First-principles data

α-cristobalite SiO2(101) with 4.9 single silanols per nm², Al atom (in C2H6AlO; bonded to O and C, and to 2 O of the surface) of the adsorbed product of the step O-AlMe2* + N2O → O-AlMe(OMe)* + N2 (earlier: AlMe3 monomer binds at O-H and loses Me as CH4), coverage 0.61 per nm² by HSE06 ΔSCF on r2SCAN+rVV10 geometries (remark: its lab check passed, but had no case like this; its calibration, in a metal, may not carry over; the product may have lower forms) → Al 2p3/2 core-level binding energy (CLBE, from the surface's pre-adsorption vacuum level, aligned to one measured peak) 79.53 eV
one Ni adatom on 4H-polytype SiC(0001) with every top Si capped by one H by transition-state theory on r2SCAN+rVV10 (remark: this method missed its lab check on barriers) → k_hop per path along the easiest direction (T = 25 °C) 2500 s⁻¹, k_hop per path along the easiest direction (T = 100 °C) 190000 s⁻¹, k_hop per path along the easiest direction (T = 250 °C) 2.6e+07 s⁻¹, k_hop per path along the easiest direction (T = 400 °C) 4e+08 s⁻¹